First-principles data

r2SCAN+rVV10 run on Ba2CuSi2P in #156 finished: calculated band gap = 0.00 eV
DD-RSH-CAM with spin-orbit coupling run on wurtzite MgTe in P63mc finished: calculated band gap = 3.79 eV [experiment: band gap 3.49 eV (β, wurtzite, direct)]
hybrid DFT (HSE06) run on MgGa2Te4 in I-42m finished: calculated band gap = 1.37 eV
hybrid DFT (HSE06) run on CsInCl4 in #137 finished: calculated band gap = 5.07 eV